When aluminum germanide (Al6Ge5) (space group R-3c) is calculated with hybrid DFT (HSE06), the calculated largest energy gap near the Fermi level is 0.847 eV and the calculated energy gap between occupied and unoccupied states is 0.847 eV. When the (0 1 0) face of In-Au-Sn-Bi compound InAu2SnBi (space group C2/m) (8.9 Å thick film) is calculated with SOGGA (remark: doubtful: it includes the strain energy of another functional's geometry), the surface energy σ is 0.6 J m-2.